bixbyite yttrium(III) oxide, O interstitial (O_i), charge +1, spin 1/2, about C1 symmetry, nucleus: Y with 7 O at 2.18 to 2.33 Å, 2.31 Å from the atom with the most spin by DFT-HSE06 (remark: the isotropic part lacks core polarization) -> isotropic HFCC of ⁸⁹Y 2.30 MHz, anisotropic ⁸⁹Y hyperfine parameter b (A∥ = a + 2b) 0.10 MHz